Within r²SCAN with half a core hole, an O atom (neighbours Ga at 1.88 Å (which has 4 O), Ga at 1.91 Å (4 O), Zn at 1.93 Å (3 O); 2.98 Å from the defect) at an O vacancy (charge +2; the missing O was bonded to 2 Ga and 1 Zn; nearest metals Zn at 2.6 Å, Zn at 3.0 Å, Ga at 3.1 Å, Ga at 3.2 Å and Ga at 3.6 Å) in amorphous Ga-Zn mixed oxide with a molar Ga-to-Zn ratio of 2:1 (remark: such values missed their lab check; a learned potential made the glass) is found to have a shift in the O K-edge absorption threshold with respect to the same atom without the defect of 0.32 eV and an O K-edge XAS spectral centroid relative to that of the same atom in the absence of the defect of -0.01 eV.